At the TM level, a neutral Ta antisite on the Ru site (Ta_Ru) in TaRu3 [P63/mmc] (24-atom cell, Ru-rich) (remark: doubtful: it includes the strain energy of another functional's geometry) shows a defect formation enthalpy ΔH_f of 0.5 eV.

At the PBEsol level, Nb2RuSi2 [P4/mbm] shows a second-order elastic constant C44 of 128.5 GPa, a Poisson's ratio (Voigt–Reuss–Hill average) of 0.260, a longitudinal wave velocity of the polycrystalline aggregate of 7.113 km s⁻¹, a shear sound speed (polycrystalline) of 4.052 km s⁻¹ and an elastic Debye temperature θ_D of 544.7 K.

At the HISS level, a substitutional B impurity at the C site (B_C) in CaFeCoC2 [I-4m2] (25% B) shows a density of states within about 0.4 eV of the Fermi energy of 0.184 states/eV per atom.

At the r2SCAN level, the neutral Te vacancy (V_Te) in Pd4Ag3Te [I4/mmm] (32-atom cell, from the pure elements) shows a defect formation enthalpy ΔH_f of 1.9 eV.

According to N12, Na2TiTeO6 [R-3] has a ⟨ε_∞⟩ of 5.048, a long-wavelength refractive index n_∞ averaged over polarisation directions of 2.247 and a Δn (n_e − n_o) of 0.017.

According to B1WC, Sc4Te3Se3 [C2] (remark: doubtful: it includes the strain energy of another functional's geometry) has a Sc2Te3–Sc2Se3 mixing energy (R-3c endmembers as reference) of 34.62 meV/atom.

According to r2SCAN+SOC, La5In3 [I4/mcm] (remark: doubtful: it includes the strain energy of another functional's geometry) has a formation energy per atom of -0.6 eV atom⁻¹.

At the PET-OMAD-S (machine-learned potential) level, Ta3Nb2Au [P4/mmm] shows an arithmetic mean of the Voigt and Reuss shear moduli of 41.96 GPa, a Hill-averaged Young's modulus of 116.7 GPa, a second-order elastic constant C11 of 211.9 GPa, a second-order elastic constant C12 of 174.9 GPa, a second-order elastic constant C13 of 146.9 GPa and a second-order elastic constant C33 of 241.7 GPa.

According to r2SCAN, an YbAgBi(11-20) slab [P63mc] (9.6 Å film) has a work function Φ of 3.5 eV.

According to optB86b-vdW, a (100)-oriented film of Ti2In5 (about 10 Å thick) (remark: doubtful: the cells may be in different spin or electronic states, so their differences needn't come from the stated change) has a density of states within about 0.2 eV of the Fermi energy of 1.006 states/eV per atom.

At the GW (G₀W₀@r2SCAN) level, P substituting for Bi in GeBi2Te4 [R-3m] (1 in 8) shows a calculated maximum bandgap in the neighbourhood of the Fermi energy of 0.750 eV and a calculated occupied-unoccupied gap of 0.750 eV. Measurements on undoped GeBi2Te4 (R-3m) find a band gap of 0.2 eV (0 K).

According to PBEsol, a substitutional Ga impurity at the Sn site (Ga_Sn) in Zr6AuSn [Pm-3] (1 in 4) has a substitutional energy of 0.3 eV.

At the PBEsol level, Ca substituting for Sn in ilmenite CdSnO3 [R-3] (1 in 8) shows a net spin magnetization integrated over the cell of 2 μB and a max. atomic spin moment m_s of 0.171 μB.

At the PBEsol level, Nb8Mn3Fe5 [Pm-3m] shows a density of states within about 0.4 eV of the Fermi energy of 0.872 states/eV per atom, a spin polarisation of the electronic states near the Fermi level of 42.53 %, an arithmetic mean of the Voigt and Reuss shear moduli of 68.54 GPa, a Hill-averaged Young's modulus of 186.7 GPa, a second-order elastic constant C11 of 339.5 GPa and a second-order elastic constant C12 of 168.6 GPa.

According to r2SCAN, a substitutional Ge impurity at the Ga site (Ge_Ga) (next to 3 Pd, 2 Pt and 6 Ti) in Ti2PtPdGa2 [P-6m2] (1 in 12) has a substitutional energy of 0.1 eV.

At the OFR2 level, Ca2IrRhZn4 [Amm2] (remark: doubtful: it includes the strain energy of another functional's geometry) shows a formation energy per atom of -0.4 eV atom⁻¹.

At the HSE06 level, a Ba2Y2O5(010) slab [C2/m] (6.4 Å film) shows a calculated lowest direct bandgap of 3.223 eV.

According to r2SCAN, a Sm2Fe2O3Se2(100) slab [I4/mmm] (3.9 Å film) has a density of states within about 0.2 eV of the Fermi energy of 0.710 states/eV per atom, a spin polarisation of the electronic states near the Fermi level of 42.64 % and a max. atomic spin moment m_s of 5.030 μB.

At the PBEsol level, hcp Ni shows a cell length a of 2.443 Å, a lattice constant c of 4.022 Å, a density ρ of 9.379 g/cc, an avg. NN distance r_NN of 2.443 Å and an average nearest-neighbor distance around Ni (CN = 12) of 2.449 Å. As measured, Ni (P63/mmc) has a = 2.5, c = 4.09 Å (α, hcp). As measured, Ni (Fm-3m) has a density of 8.9 g/cm³ (fibre).

According to HISS, a 2D sheet of PtTa2Se6 [C2/m] (2 layers) has a density of states within about 0.2 eV of the Fermi energy of 0.119 states/eV per atom.

According to HISS, a (100)-oriented film of Na3H2I (about 9 Å thick (on the ordered crystal's own axes), with K for the outermost Na) has an EA of 0.7 eV.

According to HSEsol, MgPbSnSe3 [P3m1] has a calculated lowest direct bandgap of 0.584 eV.

At the HSE06 level, a substitutional C impurity at the B site (C_B) in Mo5B2P [Fmmm] (1 in 8) shows a substitutional energy of 1.9 eV.

According to r2SCAN, the (010) surface of CoCu5Al4 [C2/m] (4.0 Å film) has a magnetization M of 0.2 μB/atom.